Formula & Space group & Case & Functional & Remark & Result & observed \\
\hline
tetragonal SiS2 & I-42d & - & GLLB-SC & doubtful & directional harmonic mean hole mass ⟨1/m_h*⟩⁻¹ 1.174 mₑ & - \\
ZrO2 & Pca21 & - & r2SCAN meta-GGA & - & directional harmonic mean hole mass ⟨1/m_h*⟩⁻¹ 1.931 mₑ & - \\
GeO3Sn & C2/m, monoclinic & under biaxial strain of -1.5% in the (001) plane & r2SCAN+D3(BJ) & - & directional harmonic mean hole mass ⟨1/m_h*⟩⁻¹ 0.372 mₑ & - \\
HfO2SSn & P4/mmm, tetragonal & at a pressure of 4 GPa & r2SCAN meta-GGA & - & directional harmonic mean hole mass ⟨1/m_h*⟩⁻¹ 0.122 mₑ & - \\
6H-silicon carbide & P63mc, hexagonal & ε_[0001] = -1.5%, uniaxial & DFT (PBEsol) & - & directional harmonic mean hole mass ⟨1/m_h*⟩⁻¹ 0.513 mₑ & SiC (6H, P63mc): hole mass 1 m_e (p-type, Hall measurements) \\
BaSrTi2O6 & P4/mmm & on the lattice of BaSrZr2O6 & DFT (PBEsol) & doubtful & directional harmonic mean hole mass ⟨1/m_h*⟩⁻¹ 1.259 mₑ & - \\
zinc iodide & P42/nmc, tetragonal & - & r2SCAN+D3(BJ) & doubtful & directional harmonic mean hole mass ⟨1/m_h*⟩⁻¹ 0.722 mₑ & - \\
O9Sr3Ti2Zr & P4/mmm, tetragonal & +2% biaxial strain in (110), no Poisson relaxation & DFT (PBEsol) & doubtful & directional harmonic mean hole mass ⟨1/m_h*⟩⁻¹ 1.742 mₑ & - \\
YGaO3 & P3m1 & - & RPBE & doubtful: it relaxed to a cell whose proportions differ from the given one's by over 8% & directional harmonic mean hole mass ⟨1/m_h*⟩⁻¹ 2.067 mₑ; G_H 25.13 GPa; Hill-averaged Young's modulus 61.05 GPa; elastic stiffness coefficient c11 204.6 GPa; elastic stiffness coefficient c12 69.19 GPa & - \\
ordered Ge0.1Si0.9 & Imm2, orthorhombic & - & GFN1-xTB (tight binding) & - & directional harmonic mean hole mass ⟨1/m_h*⟩⁻¹ 0.284 mₑ & - \\
CdPbSTe & R3m, rhombohedral & with the lattice vectors of CdHgSTe & DFT (PBEsol) & - & directional harmonic mean hole mass ⟨1/m_h*⟩⁻¹ 0.650 mₑ & - \\
beta-NaFeO2-type magnesium silicon nitride & - & +3.6% shear, axes [001] and [010] & WC & - & directional harmonic mean hole mass ⟨1/m_h*⟩⁻¹ 1.367 mₑ & - \\
In3AlN4 & Pm & -1.5% biaxial strain in the (100) plane & optB88-vdW & - & directional harmonic mean hole mass ⟨1/m_h*⟩⁻¹ 0.184 mₑ & - \\
InN4Sc2Y & Cmme, orthorhombic & - & PW91 & - & directional harmonic mean hole mass ⟨1/m_h*⟩⁻¹ 0.362 mₑ & - \\
cristobalite-type boron phosphate & - & +1.6% biaxial strain in (001), no Poisson relaxation & mBJ & doubtful & directional harmonic mean hole mass ⟨1/m_h*⟩⁻¹ 5.174 mₑ & - \\
LaYO3 & P3m1 & +1.5% uniaxial strain along [0001] & DFT-LDA & doubtful & directional harmonic mean hole mass ⟨1/m_h*⟩⁻¹ 1.049 mₑ & - \\